ωB97M-V//ωB97X-D3(BJ) gives the gas-phase silylation Ir(Me-amd)(CO)2 + SiH4 → Ir(SiH3)(CO)2 + HMe-amd (HMe-amd: N,N'-dimethylacetamidine, Me-amd: N,N'-dimethylacetamidinate) (remark: not checked against measurements) a 298 K enthalpy of the transition structure for elementary step 2 of 2 on the singlet PES relative to infinitely separated reactants of 59.0 kJ/mol.

ωB97X-D3(BJ) predicts that gaseous MoO(NMe2)2 (name: bis(dimethylamido)oxomolybdenum) has a ZPVE of 4.592 eV.

PBE0-D3(BJ)//ωB97X-D3(BJ) gives the fragmentation of an isolated C₃H₆ molecule into C₂H₃⁻ and CH₃ upon electron attachment (parent molecule: propene) (remark: not checked against measurements) a thermochemical threshold at 0 K of 3.72 eV.

r²SCAN gives an O atom (bonded to 2 Ga and 1 Zn; 2.97 Å from the defect) at an O vacancy holding one H (charge -1; as H on metal; the missing O was bonded to 2 Ga and 2 Zn; nearest metals Zn at 1.3 Å, Zn at 1.6 Å, Ga at 2.3 Å, In at 2.8 Å and Ga at 3.2 Å) in amorphous InGaZnO₄ cooled from the melt at 3 K/ps (remark: not checked against measurements; a learned potential made the glass; it may ionize in a larger cell; metals trap two of the electrons, and in HSE06 such forms are almost never as stable as charge +1; without the cell's charged background, about 0.2 eV higher per unit of positive charge; with the core hole its sign may differ) an initial-state contribution to the O 1s binding energy shift from the average over O atoms in the defect-free film of -0.20 eV and a change in the atom's initial-state O 1s binding energy on introducing the defect of -0.30 eV.

r2SCAN on HSE06 geometries gives Li_{Ga} in wurtzite GaN (P6₃mc, #186) (charge -1, spin 1/2, about C3v symmetry, nucleus: N with 3 Ga at 1.88 to 1.90 Å and 1 Li at 1.96 Å, 3.44 Å from the atom with the most spin, mean of 3 alike) a ¹⁴N NQCC of -1.98 MHz and a Voronoi spin population of the atom of 0.034 electrons.

r2SCAN+rVV10//rev-vdW-DF2 gives *CNC(CH₃)(O)NC → *CNC(CH₃)NC + *O over Rh(111) (remark: the same calculation in rev-vdW-DF2 missed its lab check; the slab's lower magnetic state isn't used) an E_a from the adsorbed reactant of 0.14 eV.

harmonic transition-state theory on r2SCAN+rVV10//rev-vdW-DF2 gives Ti(NH)Cl₂(ads) → TiNCl₂(ads) + H(ads) on TiN(100) with mixed N/Ti termination (remark: the same calculation in rev-vdW-DF2 missed its lab check on barriers) a log10 of the forward rate constant in s⁻¹ at 200 °C of 0.2, a log10 of the forward rate constant in s⁻¹ at 300 °C of 2.3, a log10 of the forward rate constant in s⁻¹ at 400 °C of 3.8 and a log10 of the reverse rate constant in s⁻¹ at 300 °C, per site at unit coverages of 6.9.

r2SCAN on r2SCAN+rVV10 geometries gives a C atom (in C9H17HfN2O3; bonded to H, 2 C and Hf) of the adsorbed product of the step O-Hf(C5H5)(NMe2)2* + O3 → O-Hf(NMe2)2(C5H5O3)* (earlier: HfCp(NMe2)3 binds at O-H and loses NMe2 as HNMe2) on α-cristobalite SiO2(101) with 4.9 single silanols per nm² (coverage 0.61 per nm²) (remark: the product may have lower forms) a Bader atomic charge q(C) in the electronic ground state of -0.34 e, an atoms-in-molecules (AIM) charge on C with the core vacancy present and its charge counted of -1.17 e and an increase in the adsorbate's Bader electron population with the core hole (an overestimate of the charge transfer) of 0.11.

transition-state theory on optB88-vdW//r2SCAN+rVV10 predicts that the reaction Ru(dmbd)(CO)3 → C9H9O3Ru* + H* (by C-H scission, on the surface's metal atoms; Ru(dmbd)(CO)3 = tricarbonyl(2,3-dimethylbutadiene)ruthenium) on Ru(0001) with O adatoms occupying 25% of the hcp hollow sites in a (2×2) array (lateral cell area 1.01 nm², under 10 Pa of gas) (remark: r2SCAN+rVV10 missed its lab check on sticking probabilities; with estimated vibrations) has a decadic logarithm of the rate coefficient in s⁻¹ for reaction out of the adsorbed state at 250 °C of -2.5.

binary-encounter-Bethe (BEB) theory on Hartree-Fock orbitals with an ωB97M-V threshold gives gaseous HfCp(NMe2)3 (name: (cyclopentadienyl)tris(dimethylamido)hafnium) (remark: not checked against measurements; Hartree-Fock's electronic state may differ from DFT's) a total EI cross section (8 eV) of 0.201 Å², a total EI cross section (10 eV) of 1.15 Å², a total EI cross section (12 eV) of 2.83 Å², a total EI cross section (15 eV) of 6.06 Å², a total EI cross section (20 eV) of 13.9 Å² and a total EI cross section (30 eV) of 25.8 Å².

r2SCAN+rVV10 predicts that SiH₄ adsorbed at the bare (110) facet of GaAs (undissociated, 0.74 molecules/nm²) has a deformation energy of the surface of 0.02 eV, an adsorbate contribution to the deformation energy of 0.02 eV, an interaction energy between the deformed adsorbate and the deformed surface of -0.39 eV, a non-local dispersion part of the adsorption energy of -0.16 eV, an adsorption-induced change in zero-point energy of 0.03 eV and a maximum harmonic frequency of the adsorbate of 2263 cm^-1.

r2SCAN+rVV10 predicts that py adsorbed on a clean palladium (111) surface (py = pyridine) (undissociated, 0.95 molecules/nm²) has a deformation energy of the surface of 0.17 eV, an adsorbate contribution to the deformation energy of 0.75 eV, an interaction energy between the deformed adsorbate and the deformed surface of -3.20 eV and a non-local dispersion part of the adsorption energy of -0.67 eV.

ωB97M-V//ωB97X-D3(BJ) predicts that the dissociative attachment process e + AlBrI₂ → I⁻ + AlBrI in the gas phase (remark: not checked against measurements) has a thermochemical threshold at 0 K of 0.41 eV.

transition-state theory on rev-vdW-DF2//r2SCAN+rVV10 predicts that the reaction MoO2Cl2 → MoO2Cl* + Cl* at a full inhibitor layer of aniline (bound by aniline → aniline*; 0.9 per nm²) on amorphous Al2O3 with 7.2 F per nm² (1.11 nm² cell, gas at 10 Pa) (remark: not checked against measurements; from a constrained structure, not a true saddle; in the adsorbed product the ligand only bridges to the surface; one patch of a glass that a learned potential made; the constraint may raise the top; the product can fall back, so it assumes a further step that takes 1 s; the slab has a lower form; with estimated vibrations) has a base-10 logarithm of the per-site net rate in s⁻¹ at 250 °C, assuming no competing reactions of -10.0, a base-10 logarithm of the per-site net rate in s⁻¹ at 400 °C, assuming no competing reactions of -10.8 and a base-10 logarithm of the per-site net rate in s⁻¹ at 550 °C, assuming no competing reactions of -11.2.

transition-state theory on r2SCAN+rVV10 gives a lone Cu adatom on stepped Ir(111) at the B step (triangular microfacet) (remark: this method missed its lab check on barriers; the program warned about an electronic state) a k_edge per path for hopping along the step foot (T = 25 °C) of 1300 s⁻¹, a k_edge per path for hopping along the step foot (T = 100 °C) of 97000 s⁻¹, a k_edge per path for hopping along the step foot (T = 250 °C) of 1.3e+07 s⁻¹ and a k_edge per path for hopping along the step foot (T = 400 °C) of 1.9e+08 s⁻¹.

transition-state theory on optB88-vdW//r2SCAN+rVV10 predicts that the reaction Mo(MeCp)(CO)2(NO) → Mo(MeCp)(CO)(NO)* + CO (Mo(MeCp)(CO)2(NO) = dicarbonyl(methylcyclopentadienyl)(nitrosyl)molybdenum) at a full inhibitor layer of acetic acid (bound by AcOH + NH2* → C2H3O2* + NH3; 4.3 per nm²) on amorphous Si₃N₄ surface with 4.3 NH₂ nm⁻² and 4.3 NH nm⁻² (lateral cell area 1.16 nm², under 10 Pa of gas) (remark: not checked against measurements; an unconfirmed saddle; its edge-sharing tetrahedra may be unusually reactive; one patch of a glass that a learned potential made; the slab has a lower form; with estimated vibrations) has a decadic logarithm of the rate coefficient in s⁻¹ for reaction out of the adsorbed state at 250 °C of -13.3.

ωB97X-D3(BJ) predicts that the first-order saddle point on the gas-phase protolysis pathway from AlH(CH₃)₂ + HI to AlH(CH₃)I + CH₄ (via the spin-singlet route) has a length of the breaking Al–C bond of 2.03 Å, a breaking-bond Al-C MBO of 0.85, a length of the breaking H–I bond of 1.73 Å, a breaking-bond H-I MBO of 0.68, an Al-I distance (forming bond) of 2.85 Å and a forming-bond Al-I Mayer BO of 0.39.

r²SCAN gives Cu impurity in Ta₄N₃ (I4/mmm, #139) (chemically ordered phase, element-rich limits from the elemental references or spontaneous vacancies, no competing phases considered) (remark: this method missed its lab check) a Ta-rich equilibrium activation enthalpy of diffusion via V_Ta, with its most stable site as the zero of energy of 4.36 eV and an activation energy for Ta-vacancy-mediated diffusion at equilibrium under N-rich conditions, referenced to the most stable site of 4.08 eV.

RPBE on r2SCAN geometries predicts that vacancy-mediated Al diffusion in NbN (P6̄m2, #187) (substitutional on the Nb site, paired with V_Nb) (remark: not checked against measurements) has a binding energy of the solute–vacancy pair (positive values mean binding) of 0.56 eV.

r²SCAN predicts that Hf₂Ga (I4/mcm, #140) (structure optimized with r2SCAN) has a G/A (ballistic) across (001) of 0.757 ×10¹⁵ S/m², a G/A (ballistic) across (100) of 0.516 ×10¹⁵ S/m², a G/A (ballistic) across (110) of 0.509 ×10¹⁵ S/m², a G/A (ballistic) across (101) of 0.719 ×10¹⁵ S/m² and a G/A (ballistic) across (111) of 0.683 ×10¹⁵ S/m².

DLPNO-CCSD(T)/CBS//B3LYP-D4 plus ωB97M-V/SMD solvation gives the aqueous cleavage of the Si-Si bond of Si(OH)3-SiH3 (a cluster model of silicon) by water (3 further explicit waters, in pure water, associative path) (remark: this method missed its lab check; the change with temperature is unreliable) a log10 k (Eyring, per bond, k in s⁻¹, 80 °C, pure water) of -5.1 and a log10 k (Eyring, per bond, k in s⁻¹, 160 °C, pure water) of -3.4.

rev-vdW-DF2//r2SCAN+rVV10 predicts that the etch step *AlH2 + *H → AlH3(g) (the Al is an adatom, and takes H from the terrace) on Al(111) with 8.2 H per nm² on its terrace (1.10 nm² cell) (remark: not checked against measurements) has a ΔE_rxn including desorption of the products of 0.51 eV, a reaction energy with the adsorbed products as the final state of -0.36 eV, a reaction energy of the product desorption step of 0.86 eV, a ΔE_reaction (product adsorbed, most stable form found) of -0.51 eV and a ΔE_des of the volatile product from its most stable adsorbed configuration located of 1.01 eV.

HISS gives N-on-O substitutional defect near the amorphous HfO₂/amorphous In₃GaZn₂O₈ heterointerface (6.4 Å into the a-In₃GaZn₂O₈ from interface 1) (remark: one site in one model; includes a wider rearrangement of the stack; the same calculation in HSE06 missed its lab check) a thermodynamic transition level ε(+3/+2) relative to the valence band maximum of amorphous In₃GaZn₂O₈ of 1.57 eV.

HSE gives Nb_{Si} in zinc-blende SiGe (ordered alloy, total magnetic moment 0 μB for q = +1 and 1 μB for q = 0) (remark: other motions may carry the capture; one vibration describes it poorly; such barriers missed their lab check, and real ones can be far lower) a nonradiative electron capture barrier in the Marcus approximation, charge state +1 before capture of 0.33 eV.

r2SCAN+rVV10 + spin-orbit coupling gives aluminum ad-atom on a free-standing GaS sheet one layer thick (remark: such values missed their lab check) a (1−/0) thermodynamic transition level above the valence band edge of 2.27 eV, a (1−/0) thermodynamic transition level below the conduction band edge of 0.53 eV and a Fermi-level position of the 0/-1 charge-state transition, with the vacuum level as zero of -4.22 eV.

r2SCAN+rVV10 on rescaled rev-vdW-DF2 geometries gives the CoSi(100) slab with one Hf atom substituted at the Co site 0.1 Å below its Co/Si-terminated surface (remark: the same calculation in rev-vdW-DF2 missed its lab check on pure metals; the slab may have a lower magnetic state; the clean slab may be magnetic) a formation energy of substitutional Hf on the Co site, referenced to solid Hf and ferromagnetic solid Co of 0.50 eV.

PBEsol (partly with r2SCAN force constants) + T-matrix gives Nᵢ in 3C-SiC (charge state q = 0, spin S = 1/2) (remark: not checked against measurements; leaves out scattering by the defect's spin or reorientation; from a small supercell, whose images affect the defect strongly; rough, as its distortion may be an artifact of one k-point) a frequency of resonant phonon scattering of 4.4 THz.

r2SCAN+rVV10//rev-vdW-DF2 predicts that cleavage of a bond to H in SiHOCH(CH₂N(CH₃)₂)(CH₃)* forming SiOCH(CH₂N(CH₃)₂)(CH₃)* and H* on NiSi(111) terminated by a mixed Ni/Si layer (remark: not checked against measurements; the surface itself rearranges) has a ΔE_rxn (species adsorbed separately) of -1.23 eV.

r2SCAN+rVV10//rev-vdW-DF2 gives the reaction SiFI* → SiI* + F* on Si-terminated Mo3Si(110) (remark: the same calculation in rev-vdW-DF2 missed its lab check; a lower path, on which other bonds change too, may exist; the barrier may be too low, as DFT didn't follow the whole path) an E_a from the adsorbed reactant of 1.11 eV.

harmonic transition-state theory on r2SCAN+rVV10//rev-vdW-DF2 gives the C₂H₆* → 2 CH₃* step on a slab of RuSi(110) (CsCl prototype) terminated by Ru/Si (remark: the same calculation in rev-vdW-DF2 missed its lab check on barriers) a log10 of the forward rate constant in s⁻¹ at 200 °C of -16.6, a log10 of the forward rate constant in s⁻¹ at 300 °C of -11.8, a log10 of the forward rate constant in s⁻¹ at 400 °C of -8.4, a log10 of the reverse rate constant in s⁻¹ at 300 °C, per site at unit coverages of -5.3 and a log10 γ at 300 °C, γ = reaction probability per gas-surface collision of -23.5.

r2SCAN-D4//ωB97X-D3(BJ) gives electron-impact ion-pair formation from gas-phase InHF₂ giving InHF⁺ and F⁻ (remark: not checked against measurements) a thermochemical threshold at 0 K of 9.21 eV.

r2SCAN+rVV10 on rev-vdW-DF2 geometries gives an ordered monolayer of the carboxylic acid C11H5F17O2 (R-COOH → RCOO* + ½ H2, R = 1H,1H,2H,2H-perfluorodecyl) on bare W(110) (remark: not checked against measurements; a small difference, which magnifies errors; at one density or more, a carboxylate has bent over, and binds through its carbon too) a ΔE per added molecule (2.83 → 3.54 molecules/nm², ΔE < 0 favorable) of -3.2 eV.